First-principles data

Compound, Space group, System, Method, Result
TiMoSi4, P2/c, -, DFT (PBEsol), mean atomic volume 13.5 Å^3/atom
Cd2Mn2Sn, P-4, -, DFT (PBE), lattice parameter along the a axis 6.700 Å; c 9.300 Å
HfO6TiZr, P3m1, -, DFT-LDA, E_f -3.63 eV atom⁻¹
ReS8W3, Pmm2, -, PBE+D3(BJ), density 7.944 g/cm^3; mean nearest-neighbor separation 2.398 Å; lattice parameter along the a axis 3.144 Å; lattice constant b 12.11 Å; c 5.458 Å; average distance from the W site to its 6 nearest neighbors 2.409 Å
Ag3Pt, P2/m, -, DFT (PBE), E_f 0.04 eV atom⁻¹
BaSrHf2O6, P4/mmm, -, DFT (PBEsol), density 7.925 g/cm^3; mean nearest-neighbor separation 2.234 Å; lattice parameter along the a axis 4.141 Å; c 8.282 Å; average distance from the Hf site to its 6 nearest neighbors 2.071 Å
BaSrTi2O6, P4/mmm, -1% biaxial strain in the (110) plane, PET-MAD-S 1.6 (machine-learned potential), mean atomic volume 12.2 Å^3/atom
Ge2N8SiSn3, C2/m, -, DFT (PBE), calculated Eg^dir 1.224 eV